First-principles data

Q: What does r2SCAN give for HfZr3N4 (space group R-3m)?
A: The density is 8.83 g/cm³, the energy above competing phases is 32 meV/atom, the cohesive energy is 7.26 eV/atom and the states at Fermi level is 0.30 per eV per atom.

Q: What does PBEsol give for CaNi5Si3 (space group #62)?
A: The density is 6.07 g/cm³, the energy above competing phases is -2 meV/atom and the states at Fermi level is 0.47 per eV per atom.

Task: estimate the r2SCAN result for β-O8Pb3V2.
Answer: density 7.01 g/cm³, energy above competing phases -4 meV/atom and cohesive energy 5.19 eV/atom

Q: What does r2SCAN give for MnNiZr (space group #38)?
A: The density is 7.45 g/cm³, the energy above competing phases is 29 meV/atom, the cohesive energy is 4.82 eV/atom and the states at Fermi level is 0.61 per eV per atom.